Simulation summary

r2SCAN meta-GGA run on CaCuO₁₂P₄ (C2/c) finished: net magnetic moment = 0.0 μB per atom
r2SCAN+U run on Cu₃Mg₂O₆Os (C2/m) finished: net magnetic moment = 0.0 μB per atom
r2SCAN+U run on nickel sesquioxide (Fdd2) finished: net magnetic moment = 0.4 μB per atom
r2SCAN meta-GGA run on Ca₄Cr₆LiO₂₆Sr₆ (P3̄) (remark: the magnetic order is undecided) finished: net magnetic moment = 0.1 μB per atom
r2SCAN+U+rVV10 run on Cu₂O₄Ti (P2/m) finished: net magnetic moment = 0.0 μB per atom
DFT (PBEsol) run on GaHf₃Mn₂N (Fd3̄m) (remark: the magnetic order is undecided) finished: net magnetic moment = 0.4 μB per atom
r2SCAN+rVV10 run on Y2SbO5 (P21) finished: net magnetic moment = 0.0 μB per atom
r2SCAN+rVV10 run on Ac₃AgAs₄Mg (R3m) finished: net magnetic moment = 0.0 μB per atom
r2SCAN+U run on Mg2CoO4 (P4122) finished: net magnetic moment = 0.0 μB per atom
r2SCAN+rVV10 run on OSb₂ (R3̄m) finished: net magnetic moment = 0.0 μB per atom
r2SCAN meta-GGA run on monoclinic barium bismuthate (C2/m) finished: net magnetic moment = 0.0 μB per atom
r2SCAN+U run on FeLu₂NiO₆ (P2₁/c) (remark: the magnetic order is undecided) finished: net magnetic moment = 0.6 μB per atom
r2SCAN meta-GGA run on Ir₃U₂Zn (P6₃/mmc) finished: net magnetic moment = 0.7 μB per atom
r2SCAN+U run on La3TiO6 (P21/c) (remark: the magnetic order is undecided) finished: net magnetic moment = 0.1 μB per atom
r2SCAN meta-GGA run on Ca₄O₃ (P4/mmm) (remark: the magnetic order is undecided) finished: net magnetic moment = 0.0 μB per atom
r2SCAN meta-GGA run on LaO₅SiSm (P2₁/c) (remark: 4f moments left out) finished: net magnetic moment = 0.0 μB per atom